DFT results

When a neutral Ge-site vacancy (site 3 of 5) in ordered Si0.5Ge2.5N4 in Pm (calculated in a cell of 28 atoms) is calculated with GGA-PBEsol, the net magnetic moment of the simulation cell (spin only) is 4 μ_B and the largest single-site spin moment (m_max) is 0.781 μ_B.

We ran GGA-PBEsol on TiFe in R-3m and found that its out-of-plane (c-axis) ρλ product is 19.61 10⁻¹⁶ Ω m².

We ran GFN1-xTB (tight binding) on Ga3AlAsP2Sb in Cm and found that its volume per atom is 24 Å³ per atom.

When ordered PbHf0.25Zr0.25Ti0.5O3 in I4mm is calculated with mBJ, the direction-averaged hole mass mh (harmonic mean) is 0.629 m0.